Computed values

Calculations on the etch step (*O)3SiCl + HF(g) + H2O(g) → (*O)2SiClF + *OH + H2O(g) (HF breaking the Si-O back bond, with H2O as the proton's relay) on hydroxylated (101) face of α-cristobalite (SiO₂) bearing 4.9 Q³ silanols per nm² (cell area 1.63 nm²) with transition-state theory on rev-vdW-DF2//r²SCAN+rVV10 (remark: r2SCAN+rVV10 missed its lab check on barriers; a higher saddle may lie on the way; a lower path may exist) yield a log10(k/s⁻¹) for barrier crossing from the adsorbed state at 25 °C of -15.1, a log10(k/s⁻¹) for barrier crossing from the adsorbed state at 250 °C of -3.5 and a log10(k/s⁻¹) for barrier crossing from the adsorbed state at 600 °C of 2.5. Calculations on the reaction NH3(g) → NH2* + H* (dissociative adsorption) at two bonded surface atoms (bare Si and bare Si) on otherwise H-passivated Si(110) surface (1.25 nm² supercell) with transition-state theory on rev-vdW-DF2//r²SCAN+rVV10 (remark: r2SCAN+rVV10 missed its lab check on barriers) yield a log10(k/s⁻¹) from the adsorbed state at 1000 °C of 9.7. Calculations on the reaction BH2* → BH* + H* (decomposition of an adsorbed fragment; the group's H moves to a surface Si atom that is three or more bonds from its site, and its B atom bonds to a surface Si atom that is two bonds from its site) at the two atoms of one dimer (Si-BH2 and Si-H) on otherwise clean Si(001)-2×1, with one Ge atom in the nearest like top site that isn't bonded to the site (2.36 nm² cell) with transition-state theory on rev-vdW-DF2//r²SCAN+rVV10 (remark: r2SCAN+rVV10 missed its lab check on barriers; a bare dimer is flat rather than buckled in some state; a spin crossing wasn't calculated; a structure isn't fully relaxed; the surface rearranged as it relaxed) yield a log10[k(400 °C)/s⁻¹] of 0.4, a log10[k(600 °C)/s⁻¹] of 3.4, a log10[k(800 °C)/s⁻¹] of 5.3 and a log10[k(1000 °C)/s⁻¹] of 6.6.